Computed values

* NiCoCu4Al6 (P2/m): GGA-PBEsol mean bond length between the Ni site and its 12 nearest neighbours 2.577 Å
* Ag2NiSn (Pm): GGA-PBE mean bond length between the Ni site and its 12 nearest neighbours 2.901 Å